Computed values

HSE06 gives YSc2AlN4 (Cmmm) a computed largest gap near EF of 1.196 eV and a computed energy gap between occupied and unoccupied states of 1.196 eV.

TM gives a neutral missing nitrogen atom (VN) (site 2 of 4) in N₇Sc₄Y₃ (Immm, orthorhombic) (28-atom cell) a computed largest gap near EF of 0.491 eV and a computed energy gap between occupied and unoccupied states of 0.000 eV.

BEEF-vdW gives yttrium substituting for hafnium (YHf) in ferroelectric orthorhombic hafnium dioxide (25% Y) a computed largest gap near EF of 4.308 eV and a computed energy gap between occupied and unoccupied states of 0.000 eV. As measured, undoped HfO2 (phase not stated) has a band gap of 5.8 eV (approximate).

HSE06+D3(BJ) gives As₃S₆Sc (P2₁/m, monoclinic) a computed largest gap near EF of 1.269 eV and a computed energy gap between occupied and unoccupied states of 1.269 eV.

PBEsol gives a neutral missing fluorine atom (VF) (site 2 of 8) in CaF₈Zn₃ (Cm, monoclinic) (36-atom cell) a computed largest gap near EF of 2.764 eV and a computed energy gap between occupied and unoccupied states of 0.000 eV.

N12-SX predicts that magnesium dicarbide (MgC₂) (P4₂/mnm, tetragonal) has a computed largest gap near EF of 3.926 eV and a computed energy gap between occupied and unoccupied states of 3.926 eV.

PBEsol predicts that selenium substituting for iodine (SeI) in Cl₂FrI (R3̄m, rhombohedral) (1 in 8) has a computed largest gap near EF of 1.524 eV and a computed energy gap between occupied and unoccupied states of 0.000 eV.

B1WC gives Ge₈S₃Se₅ (P1, triclinic) a computed largest gap near EF of 1.717 eV and a computed energy gap between occupied and unoccupied states of 1.717 eV.

PBEsol predicts that BaCrO4 (Pnma) has a computed largest gap near EF of 2.881 eV and a computed energy gap between occupied and unoccupied states of 2.881 eV. In experiments on it, the band gap is 2.63 eV.

CAM-B3LYP+SOC predicts that a neutral S vacancy (site 1 of 4) in Cd3Hg3S4Te2 (P3m1) (48-atom cell) has a computed largest gap near EF of 2.207 eV and a computed energy gap between occupied and unoccupied states of 2.207 eV.

TASK gives iodine substituting for chlorine (ICl) in AgBi₂ClSe₃ (P2₁/m, monoclinic) (1 in 4) a computed largest gap near EF of 1.258 eV and a computed energy gap between occupied and unoccupied states of 1.258 eV.

PBE0 predicts that orthorhombic tungstic oxide (Pbcn, orthorhombic) has a computed largest gap near EF of 3.611 eV and a computed energy gap between occupied and unoccupied states of 3.611 eV. Experiment gives WO3 (P21/c) a band gap of 2.8 eV (approximate).

HSE06 predicts that CoB2O4 (C2/c) (remark: not the ground state; doubtful) has a computed largest gap near EF of 3.214 eV.

DD-RSH-CAM predicts that silver substituting for indium (AgIn) in indium orthoniobate (InNbO₄) (P2/c, monoclinic) (25% Ag) (remark: doubtful: the cells may differ in a second way, such as a distortion that only some of them made, so their differences needn't come from the stated change) has a computed largest gap near EF of 3.107 eV and a computed energy gap between occupied and unoccupied states of 3.107 eV.

r2SCAN predicts that a neutral missing selenium atom (VSe) (site 2 of 3) in a sheet of Se₄SnZr (36-atom cell) has a computed largest gap near EF of 0.621 eV and a computed energy gap between occupied and unoccupied states of 0.621 eV.

DD-PBE0 predicts that neutral interstitial chlorine (Clᵢ) in BaCl₆InLi (P312, trigonal) (27-atom cell) (remark: doubtful) has a computed largest gap near EF of 3.807 eV.